We ran DFT (r2SCAN) on Mn occupying the Ni sublattice at the Σ9 (221)[1-10] symmetric tilt boundary of CsCl-structured NiAl (areal solute density 1.35 atoms/nm²) (remark: a lower structure may exist) and found that its minimum Mn-Al distance is 2.51 Å, its minimum Mn-Ni distance is 2.54 Å, its net atomic charge of the Mn solute from Bader analysis is -0.50 e, its change in grain boundary normal expansion with respect to the clean boundary is 0.04 Å and its manganese solute magnetic moment is 3.21 μ_B.